Computed values

kesterite ZnCu2GeTe4 (-1.5% biaxial strain in the (001) plane, other dimensions held) was studied in MACE-MPA-0 (machine-learned potential) (remark: without LO-TO splitting), where its highest zone-center phonon equals 196 cm-1.

SnSi2Ge3 [Cm] (+2% biaxial strain in the (001) plane) was studied in GFN1-xTB (tight binding) (remark: without LO-TO splitting), where its highest zone-center phonon equals 381 cm-1.